Computed values

GdNiSi in #109 | PBEsol+U | magnetic moment: 2.44 Bohr magnetons per atom
Mg2GdAg in #139, pressurized to 4.5 GPa | vdW-DF2 | magnetic moment: 0.00 Bohr magnetons per atom
iron antimonate in #109 | AM05 | magnetic moment: 0.00 Bohr magnetons per atom
α-manganese(II) sulfate, -3.6% (001) biaxial strain, out-of-plane dimension fixed | HSEsol | magnetic moment: 0.83 Bohr magnetons per atom
Co2PtNi3 in #156, -3.6% (0001) biaxial strain | GGA-PBEsol | magnetic moment: 0.89 Bohr magnetons per atom
Ag2NiGeSe4 in I-4, spins alternating (110) planes | OFR2 (remark: doubtful) | magnetic moment: 0.00 Bohr magnetons per atom
B2 iron monoaluminide, -0.8% (111) biaxial strain | r²SCAN (remark: doubtful: the cell's symmetry or starting geometry may have kept it from a lower structure) | magnetic moment: 0.97 Bohr magnetons per atom
Ti2Fe2RhPdAl2 in #115 | v2-sregTM (remark: doubtful) | magnetic moment: 0.12 Bohr magnetons per atom
BaVI4 in #10, 120° spiral spin structure | LDA | magnetic moment: 0.00 Bohr magnetons per atom
Na2Fe2OSe2 in I4/mmm, spins up-down-up-down | r²SCAN | magnetic moment: 0.00 Bohr magnetons per atom
CdMoF6 in #148, +0.8% (0001) biaxial strain | GGA-PBEsol | magnetic moment: 0.25 Bohr magnetons per atom
MnAl2TiO6 in #146, -0.5% (0001) biaxial strain | LC-ωPBE (remark: not the ground state) | magnetic moment: 0.50 Bohr magnetons per atom